amorphous In-Ga-Zn oxide (In:Ga:Zn = 2:1:1), O atom (neighbours Zn at 1.96 Å (which has 4 O), In at 2.19 Å (5 O), In at 2.20 Å (6 O), In at 2.23 Å (6 O); 2.37 Å from the defect) at interstitial H (charge 0; as H on metal; nearest metals Zn at 1.7 Å, In at 2.5 Å, Ga at 2.6 Å, In at 2.7 Å and In at 2.7 Å) / LAK on r2SCAN geometries (remark: a learned potential made the glass; this form is never the stable one in HSE06) / integrated s spin density within the atom's PAW sphere 0.005 electrons / p-orbital spin population in the atom's PAW sphere 0.168 electrons
Re_Ti in free-standing monolayer TiS₃ / HSE (remark: a shallow level, mostly set by the cell's size; depends on the cell's size; such values missed their lab check) / (+1/0) level relative to the valence band maximum 0.81 eV / (+1/0) level's depth below the conduction band minimum 0.28 eV / (+1/0) transition level referenced to vacuum -4.96 eV